Simulation summary

[SevenNet-0 (machine-learned potential)] MgLa₂Cu₂ (#127): formation energy = -0.20 eV atom⁻¹
[MS0] MgHg₂SeTe₂ (#8), (010) surface, 6.8 Å thick film: electron affinity (EA) = 3.92 eV
[DFT-HSE06] Mg₂CdZn₂Se₅ (#44), (100) surface, 8.2 Å thick film: electron affinity (EA) = 3.49 eV
[r²SCAN+rVV10] Sr2PdGa10 (I4/mmm), (101) surface, 4.3 Å film (remark: doubtful: it includes the strain energy of another functional's geometry): surface energy σ = 1.04 J/m²
[DFT-r2SCAN] Ba₂CaFeO₆ (#225), (110) surface, 8.7 Å thick film: vacuum work function = 4.99 eV
[DFT-PBEsol] HgZn₂Se₃ (#156), Fe on the Zn site (site 4 of 4), 1 out of 12: energy of substitution = 1.56 eV
[DFT-PBEsol] In2HfSiO7 (Cm), (010) surface, 13.2 Å film: electron affinity (EA) = 4.28 eV
[LDA (VWN)] FeCo₂Ni₄ (#8): electronic DOS in a window of about ±0.4 eV centered on the Fermi energy = 1.256 states/eV per atom, spin polarisation near the Fermi level = -54.06 %, highest spin moment of any atom = 2.343 μB
[DFT-PBEsol] BaLaSb (#139) (remark: doubtful: it relaxed to a cell whose proportions differ from the given one's by over 8%): atomic volume = 36.5 Å³/atom
[DFT-PBEsol] Mg₈Bi (#139), (101) surface, 12.1 Å thick film: electronic DOS in a window of about ±0.2 eV centered on the Fermi energy = 0.491 states/eV per atom
[SevenNet-0 (machine-learned potential)] CsRbLiCdF6 (F-43m): atomic volume = 16.8 Å³/atom
[SCAN+rVV10] CdZn₂Se₂Te (#156): theoretical band gap = 0.83 eV
[SG4] BaSrRhGe (#160), Mg on the Sr site, 1 out of 7: energy of substitution = 0.70 eV
[DFT-PBEsol] Zr₄Pd₃PtIn₈ (#139): polycrystalline longitudinal elastic wave velocity vl = 4.357 km/s, S-wave velocity of the polycrystalline material = 2.223 km/s, Debye temperature (elastic) = 276.8 K
[DFT-r2SCAN] TaSi₂C₃ (#8), neutral vacancy on the Ta sublattice (site 1 of 2), supercell of 36 atoms: mean radial displacement of the defect's first coordination shell (positive outward) = 0.105 angstrom, max. displacement of host atoms = 0.379 angstrom
[DFT-PBEsol] RbTl₂F₇ (#65) (remark: doubtful: two programs disagree under PBEsol): arithmetic mean of the Voigt and Reuss shear moduli = 20.99 GPa, E_VRH = 56.15 GPa, isotropic Poisson ratio (VRH) = 0.338, polycrystalline longitudinal elastic wave velocity vl = 3.722 km/s, S-wave velocity of the polycrystalline material = 1.843 km/s, Debye temperature (elastic) = 240.2 K